1. Al dopant on the Hf site at the 180° (110) domain wall in orthorhombic Pca2_1 Hf0.5Zr0.5O2, with the tetragonal pattern reversed and the polar layers in register, cations ordered in planes that alternate along c, charge -1, defect at (0.5, 0.5, 0) of the non-polar parent's cell, one defect per 74 Å² of wall: r2SCAN+rVV10 (remark: not checked against measurements; uncorrected for its images' field, which can attract the wall) binding energy of the defect to the domain wall, positive for attraction 0.156 eV, magnitude of ΔE between the domains on either side of the wall 0.000 eV
2. wurtzite ZnO (P63mc), interstitial Cu, charge +1, no free-carrier scattering, 1e20 defects/cm³, averaged over directions: HSE06 (partly with r2SCAN force constants) + T-matrix and Boltzmann transport (remark: the same calculation in r2SCAN missed its lab check on dopants that give free carriers; the defect's scattering is probably a little low) κL (300 K, boundary MFP 20 nm) 8.66 W/(m·K), κL (300 K, boundary MFP 100 nm) 14.8 W/(m·K), κL (300 K, boundary MFP 1000 nm) 22.9 W/(m·K)